Compound, Symmetry, Case, Method, Lattice parameter a [Å], Lattice parameter b [Å], Lattice parameter c [Å], Average bond length at the dopant site (6 nearest neighbors) [Å], per-atom volume change ΔV/V_0 [%]
Ca3IrNi6B2, "C2/m, monoclinic", "C_B, 1/6 substitution", DFT-r2SCAN, 8.845, 5.106, 7.733, 1.953, -0.269